Calculated properties

Crystal & Symmetry & Functional & Result \\
\hline
Sr$_{6}$HfO$_{8}$ (strontium hafnium oxide) & Fm$\bar{3}$m & GGA-PBEsol & G$_{Hill}$ 58.78 GPa; VRH Young's modulus 145.8 GPa; elastic tensor component C$_{11}$ 176.6 GPa; elastic tensor component C$_{12}$ 51.91 GPa; elastic tensor component C$_{44}$ 56.51 GPa \\
ZrIrRhIn & I-4m2 & MACE-MPA-0 (machine-learned potential) & G$_{Hill}$ 73.89 GPa; VRH Young's modulus 195.8 GPa; elastic tensor component C$_{11}$ 261.5 GPa; elastic tensor component C$_{12}$ 116.1 GPa; elastic tensor component C$_{13}$ 168.8 GPa; elastic tensor component C$_{33}$ 255.8 GPa \\
TiNbGe & Pmm2 & SevenNet-0 (machine-learned potential) & G$_{Hill}$ 47.98 GPa; VRH Young's modulus 131.5 GPa; Poisson's ratio ν$_{H}$ in the Hill approximation 0.370; polycrystalline P-wave velocity 5.785 km/s; v$_{t}$ (polycrystal) 2.624 km/s; Debye temperature from elastic constants 342.9 K \\
CaAsPN$_{4}$ & Cc & PET-OMat-S (machine-learned potential) & G$_{Hill}$ 43.37 GPa; VRH Young's modulus 108.4 GPa; maximum zone-centre vibrational frequency of the computational cell 1008 cm^-1; mixing enthalpy with respect to Cc CaP$_{2}$N$_{4}$ and Cc CaAs$_{2}$N$_{4}$ 17.78 meV per atom; Poisson's ratio ν$_{H}$ in the Hill approximation 0.250; polycrystalline P-wave velocity 5.963 km/s \\
CaLa$_{2}$Se$_{4}$ (calcium lanthanum selenide) & Fd$\bar{3}$m & GGA-PBEsol & G$_{Hill}$ 9.58 GPa; VRH Young's modulus 26.86 GPa; elastic tensor component C$_{11}$ 52.37 GPa; elastic tensor component C$_{12}$ 42.14 GPa; elastic tensor component C$_{44}$ 14.57 GPa \\
intermetallic Hf$_{2}$MoAg & P4/mmm & PET-MAD-S 1.6 (machine-learned potential) & G$_{Hill}$ 53.52 GPa; VRH Young's modulus 140.3 GPa; elastic tensor component C$_{11}$ 195.4 GPa; elastic tensor component C$_{12}$ 109.7 GPa; elastic tensor component C$_{13}$ 84.08 GPa; elastic tensor component C$_{33}$ 175.1 GPa \\
BaLa$_{2}$O$_{4}$ (barium lanthanum oxide) & Fd$\bar{3}$m & PET-OMat-S (machine-learned potential) & G$_{Hill}$ 24.49 GPa; VRH Young's modulus 67.02 GPa; elastic tensor component C$_{11}$ 110.8 GPa; elastic tensor component C$_{12}$ 71.96 GPa; elastic tensor component C$_{44}$ 28.58 GPa; Poisson's ratio ν$_{H}$ in the Hill approximation 0.368 \\
RuGe (ruthenium germanide) & Pm$\bar{3}$m & GGA-PBEsol & G$_{Hill}$ 83.13 GPa; VRH Young's modulus 223.4 GPa; elastic tensor component C$_{11}$ 438.9 GPa; elastic tensor component C$_{12}$ 138.6 GPa; elastic tensor component C$_{44}$ 54.72 GPa; Poisson's ratio ν$_{H}$ in the Hill approximation 0.344 \\
LuInGa$_{2}$N$_{4}$ (lutetium indium gallium nitride) & I$\bar{4}$ & PET-MAD-S 1.6 (machine-learned potential) & G$_{Hill}$ 62.63 GPa; VRH Young's modulus 165.7 GPa; elastic tensor component C$_{11}$ 212.5 GPa; elastic tensor component C$_{12}$ 129.7 GPa; elastic tensor component C$_{13}$ 134.6 GPa; elastic tensor component C$_{33}$ 183.6 GPa \\
In6SeS3 & Pm & PET-OMAD-S (machine-learned potential) & G$_{Hill}$ 14.53 GPa; VRH Young's modulus 38.86 GPa; maximum zone-centre vibrational frequency of the computational cell 205.9 cm^-1; mixing enthalpy with respect to R$\bar{3}$m In$_{3}$Se$_{2}$ and R$\bar{3}$m In$_{3}$S$_{2}$ 2.991 meV per atom; Poisson's ratio ν$_{H}$ in the Hill approximation 0.337; polycrystalline P-wave velocity 3.159 km/s \\
Rh3CuAl4 & P4/mmm & MACE-MPA-0 (machine-learned potential) & G$_{Hill}$ 83.51 GPa; VRH Young's modulus 216.7 GPa; elastic tensor component C$_{11}$ 257.4 GPa; elastic tensor component C$_{12}$ 136.2 GPa; elastic tensor component C$_{13}$ 138.9 GPa; elastic tensor component C$_{33}$ 259.6 GPa \\
rhombohedral intermetallic YMn2Cd & R3m, No. 160 & MACE-MPA-0 (machine-learned potential) & G$_{Hill}$ 32.24 GPa; VRH Young's modulus 84.00 GPa; elastic tensor component C$_{11}$ 112.8 GPa; elastic tensor component C$_{12}$ 54.31 GPa; elastic tensor component C$_{13}$ 55.05 GPa; elastic tensor component C$_{33}$ 88.49 GPa \\
GaB$_{2}$As$_{2}$Sb & I$\bar{4}$m2 & GGA-PBEsol & G$_{Hill}$ 72.55 GPa; VRH Young's modulus 174.7 GPa; elastic tensor component C$_{11}$ 205.0 GPa; elastic tensor component C$_{12}$ 24.84 GPa; elastic tensor component C$_{13}$ 61.00 GPa; elastic tensor component C$_{33}$ 183.1 GPa \\
Rh$_{3}$Pd$_{2}$PtO$_{6}$ (rhodium palladium platinum oxide) & C2/m & MACE-MPA-0 (machine-learned potential) & G$_{Hill}$ 38.03 GPa; VRH Young's modulus 103.9 GPa; maximum zone-centre vibrational frequency of the computational cell 526.2 cm^-1; mixing enthalpy with respect to R$\bar{3}$m RhPdO$_{2}$ and R$\bar{3}$m RhPtO$_{2}$ 18.87 meV per atom; Poisson's ratio ν$_{H}$ in the Hill approximation 0.366; polycrystalline P-wave velocity 4.487 km/s \\
NiSc$_{2}$O (nickel scandium oxide) & R3m & GGA-PBEsol & G$_{Hill}$ 47.94 GPa; VRH Young's modulus 128.2 GPa; elastic tensor component C$_{11}$ 179.6 GPa; elastic tensor component C$_{12}$ 102.1 GPa; elastic tensor component C$_{13}$ 95.56 GPa; elastic tensor component C$_{33}$ 239.2 GPa \\
cubic intermetallic LaScCu2 & Fm-3m, No. 225 & PET-OMAD-S (machine-learned potential) & G$_{Hill}$ 10.04 GPa; VRH Young's modulus 28.77 GPa; elastic tensor component C$_{11}$ 88.01 GPa; elastic tensor component C$_{12}$ 63.32 GPa; elastic tensor component C$_{44}$ 8.74 GPa; Poisson's ratio ν$_{H}$ in the Hill approximation 0.433 \\